First-principles data

- Ti2Ag3 in I4/mmm: HSE06 hybrid DFT (remark: without LO-TO splitting) top zone-centre optical mode 217 1/cm